Simulation summary

r²SCAN with independent particles and HSE06's gap run on AlScCs2S4 in C2/c, gap: HSE06, wavelength: 589, thickness: 500 finished: spread of the absorption onset energy E_onset between polarisations = 0.07 eV, α(589 nm) = 0.00 per μm, theoretical maximum solar cell efficiency for a film 500 nm thick = 0.0 %, IPA optical dielectric constant = 3.87, Abbe number = 20.2